Computed values

When adsorbed O2 on an unsupported WSe2 monolayer (0.66 intact molecules per nm²) is calculated with r2SCAN+rVV10, the smallest interatomic distance between non-bonded adsorbate O and surface Se atoms is 3.59 Å and the largest Δr(O–O) upon adsorption is 0.001 Å.